Calculated properties

LDA gives rock-salt CrN (Fm-3m) (remark: not the ground state) an orbital moment m_orb of the most strongly magnetic element of -0.041 Bohr magnetons.

r2SCAN gives NbCo2Ni2Ag (Imm2) (remark: doubtful) an orbital moment m_orb of the most strongly magnetic element of 0.077 Bohr magnetons and a mixing energy relative to NbCo4Ag and NbNi4Ag in the F-43m structure of 32.28 meV/atom.

r2SCAN gives Fe3Si (P63/mmc) (remark: doubtful) an orbital moment m_orb of the most strongly magnetic element of 0.045 Bohr magnetons.

LDA predicts that Cu3Au-type PtNi3 has an orbital moment m_orb of the most strongly magnetic element of 0.011 Bohr magnetons.